DFT results

formula	space group	theory	remark	result
TlAcUO6	P-31c	r2SCAN shifted to the HSE06 gap	-	direct absorption edge (α = 1 μm⁻¹) 3.69 eV; theoretical absorption threshold measured from the band-gap energy 0.15 eV; direct absorption edge (α = 10 μm⁻¹) 4.42 eV; α_direct at λ = 589 nm 0.00 per μm; theoretical maximum power conversion efficiency of a 0.5 μm thick solar cell from direct absorption 0.5 %
monoclinic Na₂AgRhO₄	P2/m	r²SCAN	-	maximum sphere-projected spin moment 0.43 μ_B
orthorhombic Na₂HBO₂	Cmcm	r²SCAN	-	density of states effective mass for electrons 1.8 mₑ; CB effective density of states at 300 K 6.3e+19 cm⁻³; energy distance from the lowest conduction band to the next 0.38 eV; hole eff. mass 9.7 mₑ; density of states effective mass of holes 23 mₑ; Nv at 300 K 2.8e+21 cm⁻³
Mg4TaPd5	P4/mmm	r²SCAN	-	Ta 5d orbital occupancy per atom 4.0; occupied Ta 5d band center relative to the Fermi level -2.40 eV; Pd 4d orbital occupancy per atom 9.5; occupied Pd 4d band center relative to the Fermi level -3.45 eV
rhombohedral K₃Tl₄InBr₈	R3̄m	r2SCAN+rVV10	-	nearest-neighbour K–Br distance 3.25 Å; nearest-neighbour In–Br distance 3.28 Å; nearest-neighbour Tl–Br distance 3.30 Å
Ru2RhAl3	P4/mmm	r²SCAN	-	width of the hyperbolic frequency range 0.00 eV; interband ε2 averaged over 800–2500 nm 14
monoclinic AgCoF₄	C2/m	r2SCAN+U	-	zz component of the Ag electric-field-gradient tensor in its principal axis system 7.24 ×10²¹ V/m²; quadrupole asymmetry parameter for silver 0.31; zz component of the Co electric-field-gradient tensor in its principal axis system 18.6 ×10²¹ V/m²; quadrupole asymmetry parameter for cobalt 0.08; absolute value of the nuclear quadrupole coupling constant of cobalt 189 MHz; highest nuclear quadrupole resonance frequency of cobalt 40.4 MHz
monoclinic K₃YNp₂S₆	C2/m	r2SCAN+rVV10	-	magnetic moment on the neptunium atom 3.64 μ_B
orthorhombic MgSn₂O₃	Pnma	r²SCAN	-	average Bader volume per Mg atom 5.1 Å3; average Bader volume per Sn atom 21.8 Å3; average Bader volume per O atom 15.1 Å3
Zr3Ni6Ga2	Im-3m	r²SCAN	-	volume per atom 14 Å³/atom
X1-neodymium oxyorthosilicate	-	r²SCAN	-	density of states effective mass for electrons 1.3 mₑ; CB effective density of states at 300 K 3.8e+19 cm⁻³; energy distance from the lowest conduction band to the next 0.09 eV; hole eff. mass 4.5 mₑ; density of states effective mass of holes 3.8 mₑ; Nv at 300 K 1.9e+20 cm⁻³
RuRh	P-6m2	r²SCAN	-	unscreened intraband plasma energy 7.71 eV; minimum unscreened plasma energy over polarizations 7.17 eV; energy of the lowest plasmon mode 10.08 eV; quasi-static Q_LSPR (−ε1/ε2) at 633 nm 0.37; αs (opaque sample) 23 %; light transmittance τv of a 10 nm layer 7 %
monoclinic BS₂ (boron disulfide)	P2₁/c	r2SCAN + SOC	-	r²SCAN bandgap including SOC 2.64 eV
hexagonal BaIr₂In₉	P6/mmm	r²SCAN	-	density of states at the Fermi level with spin-orbit coupling 0.16 per eV per atom
tetragonal Nb₅RuIr₄	P4/mmm	r²SCAN	metallic, and in good metals electrons carry most of the heat	K/μ 3.07; speed of longitudinal sound waves 5.23 km/s; S-wave velocity VS 2.49 km/s; average sound velocity 2.80 km/s; Debye temperature 333 K; κL,min 0.90 W m-1 K-1
tetragonal ZrRuIrSn	I4̄m2	r²SCAN	-	imaginary dielectric function ε2 (interband only) at 0.5 eV 1.1; imaginary dielectric function ε2 (interband only) at 0.75 eV 1.9; imaginary dielectric function ε2 (interband only) at 1 eV 3.3; imaginary dielectric function ε2 (interband only) at 1.25 eV 6.7; imaginary dielectric function ε2 (interband only) at 1.5 eV 12; imaginary dielectric function ε2 (interband only) at 2 eV 20